Computed values

Formula	Symmetry	System	expt.	Method	Result
rhombohedral FePd	No. 166	(10-10) in-plane biaxial strain of -1%	unstrained FePd (CuAuI type, P4/mmm): ordered moment 2.85 μB (for Fe)	LDA	DOS near E_F (about ±0.2 eV) 0.803 states/eV per atom; mean carrier speed at the Fermi energy 4.025 10⁵ m/s; degree of spin polarisation around E_F -65.97 %; maximum local spin moment 2.778 μ_B; strain energy E_s 2.989 meV/atom; average in-plane stress (σ_xx + σ_yy)/2 (tensile > 0) -3.636 GPa
orthorhombic TiSi	No. 65	-2% [001] uniaxial strain	-	PBE	DOS near E_F (about ±0.2 eV) 0.547 states/eV per atom
orthorhombic WSiC2	No. 31	(010) in-plane biaxial strain of +2.25%	-	PBEsol	DOS near E_F (about ±0.2 eV) 0.451 states/eV per atom; strain energy E_s 12.79 meV/atom; average in-plane stress (σ_xx + σ_yy)/2 (tensile > 0) 7.972 GPa
HgGeSbBi	R3m	-	-	PBE	DOS near E_F (about ±0.2 eV) 0.455 states/eV per atom; mean carrier speed at the Fermi energy 4.301 10⁵ m/s